First-principles data

formula  case  functional  Bader charge of Re [e]  Hirshfeld moment of Re [μB]  net spin moment [μB]  shortest Re-C distance [Å]
single Re atom on free-standing graphene with a mono-H-terminated divacancy (4 rim atoms, one H each)  at its adsorption site  r2SCAN+rVV10  0.53  2.77  3  2.15